Computed values

At the r²SCAN on HSE06 geometries level, the complex formed by Si at the Al position and an Al vacancy in α-Al2O3 (0 charge state, S = 1, near-C1 symmetry) shows a summed spin population Σρ(Al) of -0.03 electrons, a summed spin population Σρ(O) of 2.03 electrons and a summed spin population Σρ(Si) of 0.00 electrons.